Compound & Space group & System & Theory & Remark & Result \\
\hline
ZrPtO$_{4}$ & I4$_{1}$md, no. 109 & lattice fixed to that of TiPtO$_{4}$ & r²SCAN & - & lowest zone-center optical phonon frequency (negative if imaginary) -150.1 1/cm \\
B$_{5}$N$_{4}$As & I-4m2, no. 119 & - & SevenNet-l3i5 (machine-learned potential) & doubtful: it relaxed to a cell whose proportions differ from the given one's by over 8% & V/N 7.1 Å3/atom \\
1T-vanadium diselenide & - & +1.6% biaxial strain parallel to (0001), zero out-of-plane strain & HSE06+D3(BJ) & - & theoretical band gap E$_{g}$ 0.00 eV \\
RbLiWO4 & I-4 & - & r²SCAN & - & V/N 18.6 Å3/atom \\